Calculated properties

RbZn2MnCl8 (space group P-1)
functional: r2SCAN+U+rVV10
absolute value of the nuclear quadrupole coupling constant of zinc: 13.8 MHz
highest ν_NQR(Zn): 3.96 MHz
principal component of the electric field gradient at the manganese site: -3.87 ×10²¹ V/m²
Mn quadrupolar asymmetry parameter ηQ: 0.08
absolute value of the nuclear quadrupole coupling constant of manganese: 30.9 MHz
highest ν_NQR(Mn): 9.25 MHz